DFT results

SiHCl* on Co/Si-terminated CoSi₂(110) was studied in r²SCAN+rVV10//rev-vdW-DF2 (remark: the same calculation in rev-vdW-DF2 missed its lab check), where its formation energy (gas-phase references: SiH₄, HCl, H₂) equals -1.70 eV.

interstitial O in amorphous In-Ga-Zn oxide (In:Ga:Zn = 2:3:1) (at a site where it rests at charge 0 as a peroxide ion, with O bonded to In at 2.12 Å, In at 2.19 Å, and O bonded to Ga at 2.00 Å, Ga at 2.03 Å, Fermi level at the conduction band minimum, against ½O2) was studied in r²SCAN (remark: a learned potential made the glass; not checked against measurements, and a related check on crystals missed; a single hole may be bound too weakly; one site in one model), where its E^f (q = -1) equals 0.07 eV.

O vacancy in the vicinity of the a-InGa₃Zn₂O₈/a-Al₂O₃ interface (layer: amorphous Al₂O₃, distance from interface 1: 1.2 Å, bonded atoms: 2 Al + 1 Ga, Fermi level: VBM of a-InGa₃Zn₂O₈, reference: O₂ molecules) was studied in r²SCAN (remark: one site in one model; not checked against measurements), where its defect formation energy E_f for q = 0 equals 5.40 eV.

Ti(N(CH3)2)3Cp adsorbed on Al-terminated Al3Ti(110) was studied in rev-vdW-DF2 (remark: this method missed its lab check), where its formation energy referenced to the free CpTi(N(CH₃)₂)3 molecule equals -1.11 eV and its formation energy relative to Ti(s), CH₄(g), NH₃(g) and H₂(g) equals 8.25 eV.